We ran r2SCAN meta-GGA on Na4GaAlTa2O10(310) [Cc] (remark: perhaps lowered by a distortion) and found that its surface energy is 1.22 J m⁻².
When TaV7O [I-4m2] is calculated with GGA-PBEsol, the net magnetization is 0.00 Bohr magnetons per atom.
We ran r2SCAN meta-GGA on Ta2CN(210) [P4/mmm] and found that its surface energy is 1.89 J m⁻².
When the (21-30) surface of ReRuB4 [P-6m2] is calculated with r2SCAN meta-GGA, the surface energy is 3.34 J m⁻².
When tetragonal cerium dicarbide [I4/mmm] (NSP calculation) is calculated with r2SCAN meta-GGA, the K0 is 108 GPa.
We ran r2SCAN meta-GGA on MgZnO2 [I41/amd] and found that its K0 is 179 GPa.
We ran r2SCAN+rVV10 on SbAsTe3 [C2/m] and found that its D_calc is 6.19 g cm⁻³, its formation energy ΔEcp relative to the most competing phases is -2 meV/atom and its atomization energy per atom is 2.74 eV per atom.
When Mo2O5 (molybdenum(V) oxide) [Cmm2] is calculated with r2SCAN+U, the heat of formation is -1.90 eV per atom.